First-principles data

formula, case, method, remark, core-level Zn 2p binding-energy shift (relative to its element's mean in the defect-free film) [eV]
a-InGaZnO4 at a low density of 5.24 g/cm³, "Zn atom (neighbours O at 1.98, 2.04, 2.09 and 2.14 Å; nearest metal Zn at 2.90 Å; 1.67 Å from the defect) at an O vacancy (charge +2; the missing O was bonded to 2 Ga and 1 Zn; nearest metals Zn at 1.7 Å, Ga at 2.6 Å, Ga at 2.8 Å, Ga at 3.6 Å and Ga at 3.7 Å)", HSE06 ΔSCF on r2SCAN geometries, "not checked against measurements; a learned potential made the glass; includes a lasting rearrangement of the glass; without the cell's charged background, about 0.2 eV higher per unit of positive charge", 0.88